Task: estimate the OFR2 result for Ag$_{Au}$ (q = 0) (next to 8 Ag and 4 Au) in Au$_{3}$Ag$_{2}$ (P4/m) (in the gold-rich limit, using a cell of 30 atoms) (remark: doubtful: it includes the strain energy of another functional's geometry).
Answer: defect formation energy 0.23 eV

Task: estimate the LDA result for Cd$_{Al}$ in a sheet of MgAl$_{2}$Se$_{4}$ (site fraction 1/8) (remark: doubtful: it includes the strain energy of another functional's geometry).
Answer: substitution energy 1.53 eV

Q: What does r²SCAN give for a neutral Mg interstitial in D019 Mg3Y (P63/mmc) (24-atom cell)?
A: The density of states within about 0.4 eV of the Fermi level is 0.602 states/eV per atom.

Q: What does HSE give for As$_{Al}$ (q = 0) (next to 1 N) in Al$_{4}$NPAs$_{2}$ (Pmm2) (cell size N$_{atoms}$ = 32)?
A: The density of states within about 0.4 eV of the Fermi level is 0.006 states/eV per atom.

Q: What does r2SCAN+SOC give for the (110) facet of Heusler YCu$_{2}$In (Fm$\bar{3}$m) (slab thickness = 9.2 Å) (remark: doubtful: it includes the strain energy of another functional's geometry)?
A: The surface energy is 1.29 J/m².

Q: What does GGA-PBEsol give for Ga$_{Sn}$ (site 2 of 4) in Sn$_{4}$Si$_{3}$Ge$_{5}$ (Cm) (Ga doping level: 12.5%)?
A: The density of states within about 0.4 eV of the Fermi level is 0.136 states/eV per atom.

Task: estimate the PET-OMat-S (machine-learned potential) result for CoNi$_{2}$Cu (R$\bar{3}$m).
Answer: bulk modulus 181 GPa

Q: What does HSE give for Ni$_{10}$PbSiAs$_{2}$ (I4/mmm) (remark: doubtful: the cell and its end members may not have kept one structure)?
A: The energy of mixing from Ni5PbAs and Ni5SiAs in the P4/mmm structure is 25.43 meV/atom.

Q: What does r2SCAN+SOC give for the (10-10) surface of YAlSi (P-62m) (12.1 Å film)?
A: The surface energy is 1.25 J/m².

Task: estimate the r²SCAN result for a neutral Cu vacancy in Cu2ZnSnSeTe3 (Cm) (32-atom cell).
Answer: mean outward shift of the defect site's first shell of neighbours -0.084 Å and largest shift of a host atom 0.124 Å

Q: What does r2SCAN+SOC give for the (101) facet of Nb$_{4}$GaGe (P4/mcc) (slab thickness = 6.0 Å)?
A: The density of states within about 0.2 eV of the Fermi level is 0.777 states/eV per atom.

Q: What does PET-MAD-S 1.6 (machine-learned potential) give for Al$_{3}$B$_{2}$P$_{4}$As (Cm)?
A: The bulk modulus is 100 GPa.